[r2SCAN meta-GGA] Ti4P3 in I-43d, #220, (2 1 1) slab: surface energy per unit area = 1.73 J m-2
[GGA-PBEsol] Ta2NiOs2Rh in Pmma, #51, (0 1 0) slab, no spin: surface energy per unit area = 2.86 J m-2
[r2SCAN meta-GGA] CsAg7Bi8F32 in Immm, (021) surface: surface energy per unit area = 0.27 J m-2
[r2SCAN+rVV10] CaMgSn2N4 in R-3m, #166, (01-15) slab: surface energy per unit area = 1.48 J m-2
[r2SCAN+rVV10] Ca2CdSnTe4 in P4/mmm, #123, (0 0 1) slab: surface energy per unit area = 0.40 J m-2
[r2SCAN+rVV10] CaTb2Al2GeTe8 in P21/m, #11, (2 0 -1) slab (remark: may be polar): surface energy per unit area = 0.53 J m-2
[r2SCAN meta-GGA] TaMo5N9 in Cm, #8, (2 0 -1) slab: surface energy per unit area = 2.13 J m-2
[r2SCAN+rVV10] Ir2Zn2B in Immm, #71, (1 0 0) slab: surface energy per unit area = 1.46 J m-2
[r2SCAN meta-GGA] double perovskite Sr2InSbO6, (0 0 1) slab: surface energy per unit area = 1.31 J m-2
[r2SCAN meta-GGA] Zn19Hf20N40 in Cm, #8, (1 1 1) slab (remark: may be polar): surface energy per unit area = 1.66 J m-2
[r2SCAN meta-GGA] K2DyReO6 in Fm-3m, #225, (2 1 0) slab: surface energy per unit area = 1.03 J m-2
[r2SCAN meta-GGA] Ca4ScGa3O10 in P21/c, #14, (0 1 1) slab: surface energy per unit area = 1.33 J m-2
[r2SCAN meta-GGA] Ga2TiO5 in P21/c, #14, (1 0 -2) slab: surface energy per unit area = 0.94 J m-2
[r2SCAN meta-GGA] Hf6Rh7As3Te4 in R3, #146, (10-11) slab: surface energy per unit area = 1.38 J m-2
[r2SCAN meta-GGA] HfWSi in Pnma, #62, (0 0 1) slab: surface energy per unit area = 2.67 J m-2
[r2SCAN meta-GGA] TaPt7 in P-6m2, (10-10) surface: surface energy per unit area = 1.66 J m-2
[r2SCAN+rVV10] AgSbTe2 in P4/mmm, #123, (2 1 0) slab: surface energy per unit area = 0.42 J m-2
[r2SCAN+rVV10] full-Heusler Fe2TaGa, (1 1 0) slab, no spin: surface energy per unit area = 3.28 J m-2
[r2SCAN meta-GGA] WTc3 in P63/mmc, #194, (10-10) slab: surface energy per unit area = 2.51 J m-2
[r2SCAN meta-GGA] Na3Ta7N12 in C2/m, #12, (1 0 1) slab: surface energy per unit area = 0.98 J m-2
[r2SCAN+rVV10] Ta2Co2GaSb in I-42d, (110) surface, no spin: surface energy per unit area = 2.73 J m-2
[r2SCAN meta-GGA] Ge3Se5 in P-3m1, #164, (0001) slab: surface energy per unit area = 0.05 J m-2
[r2SCAN meta-GGA] TaNi4Be in P4/nmm, #129, (0 0 1) slab, no spin: surface energy per unit area = 2.68 J m-2
[r2SCAN meta-GGA] Sc2Zr3Si3 in P63/mcm, #193, (10-11) slab: surface energy per unit area = 1.92 J m-2